First-principles data

Q: What does r2SCAN+rVV10 give for the reaction AlMe3 → AlMe2* + Me* (dissociative adsorption) on bare anatase TiO2(101) (1.16 nm² cell)?
A: The length of the newly formed Al–O bond in the product is 1.83 Å and the length of the newly formed C–Ti bond in the product is 2.08 Å.

Task: estimate the RPBE ΔSCF on r2SCAN+rVV10 geometries result for a C atom (bonded to 3 H and N; one of 8 alike) of intact adsorbed Sn(NMe2)4 on bare Cu(111) surface (coverage 0.67 per nm²) (remark: its lab check passed, but had no case like this; partly dissociated, with a bond stretched by over 18%; at best metastable, as a reacted form is lower; a charge-transfer final state, so the main line may lie higher).
Answer: C 1s binding energy (referenced to the Fermi level, calibrated to one measured line) 285.21 eV

Task: estimate the HSE06 ΔSCF on r2SCAN+rVV10 geometries result for a Ti atom (in C12H21O5Ti; bonded to 2 O and 3 C, and to O of the surface) of the adsorbed product of the step O-Ti(C5Me5)(OMe)2* + O3 → O-Ti(OMe)2(C5Me5O3)* (earlier: Ti(C5Me5)(OMe)3 binds at O-H and loses OMe as MeOH) on silanol-terminated SiO2 (α-cristobalite, (101) face) with 4.9 single ≡Si–OH sites per nm² (coverage 0.61 per nm²) (remark: its lab check passed, but had no case like this; its calibration, in a metal, may not carry over; the product may have lower forms; less sure for a transition metal in a compound).
Answer: BE(Ti 2p3/2) relative to E_vac of the surface prior to adsorption (single-line experimental calibration) 462.32 eV

Task: estimate the r2SCAN ΔSCF result for an In atom (neighbours O at 2.05, 2.11, 2.18, 2.20, 2.26 and 2.58 Å; nearest metal Ga at 3.11 Å; 2.55 Å from the defect) at interstitial H (charge +1; as a hydroxyl; nearest metals In at 2.5 Å, In at 2.6 Å, Ga at 2.6 Å, In at 3.0 Å and In at 3.3 Å) in a-In-Ga-O (cation ratio In:Ga = 2:1) (remark: not checked against measurements; a learned potential made the glass; without the cell's charged background, about 0.2 eV higher per unit of positive charge).
Answer: ΔBE(In 3d) relative to the In mean in the defect-free film 0.23 eV

Q: What does rev-vdW-DF2 give for bond scission in adsorbed SiClCH2CHCH2 yielding SiCH2CHCH2* + Cl* on the Ni/Si termination of NiSi(010) (Miller indices for b < a < c) (remark: this method missed its lab check)?
A: The activation barrier relative to the adsorbed reactant is 0.30 eV.

Task: estimate the DD-r2SCAN result for the Zn-H pair (Zn_Al–H_i) in alpha-alumina (net spin 2 μB at charge +2 and 1 μB at charge +1) (remark: it has rearranged away from the named sites; such values missed their lab check).
Answer: vertical transition energy for radiative electron capture, initial charge state +2 7.01 eV and vertical excitation energy from the VBM to the defect level, initial charge state +2 3.13 eV

Q: What does LAK on r2SCAN geometries give for an O atom (bonded to 1 Ga and 2 Zn; to 1 Ga and 3 Zn without the defect; 2.17 Å from the defect) at an O vacancy (charge +2; the missing O was bonded to 1 Ga and 3 Zn; nearest metals Ga at 2.1 Å, Zn at 2.4 Å, Zn at 2.4 Å, Zn at 2.6 Å and Zn at 3.3 Å) in a-Ga-Zn-O (cation ratio Ga:Zn = 1:2) (remark: such values missed their lab check; a learned potential made the glass; includes a lasting rearrangement of the glass)?
A: The C_Q (e²qQ/h) of ¹⁷O is 4.43 MHz.

Q: What does r2SCAN give for PtAl2 in Fm-3m (fluorite-type structure, in biaxial tension in (100), equal strains in the plane, free along its normal) (remark: past the first instability in r2SCAN)?
A: The volumetric strain under a biaxial strain of 12% is 13.6 %, the volumetric strain under a biaxial strain of 14% is 16.3 %, the volumetric strain under a biaxial strain of 16% is 19.2 %, the volumetric strain under a biaxial strain of 18% is 22.3 %, the volumetric strain under a biaxial strain of 20% is 25.7 % and the volumetric strain under a biaxial strain of 22% is 29.0 %.

Task: estimate the HSE06 result for a Pd-on-Zr substitution in monoclinic zirconia in P2_1/c (charge +1, spin 1/2, about C1 symmetry, nucleus: O with 3 Zr at 2.03 to 2.18 Å, 2.99 Å from the atom with the most spin) (remark: a lower, rearranged state exists).
Answer: principal component of A(¹⁷O) with the smallest absolute value 0.39 MHz, ¹⁷O principal hyperfine coupling constant (middle by magnitude) 0.64 MHz, principal component of A(¹⁷O) with the largest absolute value -11.4 MHz and core correction A1c to the ¹⁷O Fermi-contact hyperfine coupling 3.22 MHz

Q: What does rev-vdW-DF2 give for the surface-bound N atom on a slab of TiSi(210) with Si and Ti in the top layer (axes b < c < a, the most weakly bound atom of an adsorbed layer of 10.3 N atoms/nm² (10 per cell), with the others left on the surface, most stable site) (remark: the layer reconstructs the surface, and other reconstructions may be lower; metastable, as a structure with one of the layer's atoms under the surface lies lower)?
A: The signed vertical distance of N above the clean slab's top atoms is 0.27 Å, the shortest N–Si distance is 1.79 Å, the shortest N–Ti distance is 1.99 Å, the minimum separation between this N and the remaining N adatoms is 2.64 Å and the atoms-in-molecules (AIM) charge of nitrogen is -1.92 e.

Q: What does r2SCAN give for a F-on-As substitution in gallium arsenide (charge 0, C2v symmetry, atom: the defect's F, with 2 Ga as neighbours)?
A: The Einstein frequency along the stiffest axis (all other atoms fixed) is 262 cm⁻¹, the Einstein-oscillator wavenumber ν̃_E for one atom vibrating along its second-stiffest axis in an otherwise rigid lattice is 191 cm⁻¹, the Einstein wavenumber along the softest principal axis (all other atoms fixed) is 144 cm⁻¹ and the Einstein frequency along the stiffest axis (all other atoms fixed, 64-site supercell, single k-point) is 260 cm⁻¹.

Q: What does rev-vdW-DF2//r2SCAN+rVV10 give for the etch step (*Si)2(*SiH)SiI + HI(g) → (*Si)(*SiH)SiI2 + *SiH (HI breaking the Si-Si back bond) on (2×1) Si(100) with one hydrogen atom chemisorbed on each atom of the surface dimers (1.18 nm² cell) (remark: r2SCAN+rVV10 missed its lab check on barriers; a lower path may exist)?
A: The E(TS) − E(adsorbed reactants) is 1.41 eV, the barrier height relative to the separated reactants is 1.20 eV, the activation energy of the reverse reaction is 0.36 eV and the effective barrier (largest energy rise from an earlier to a later state along the pathway) is 1.41 eV.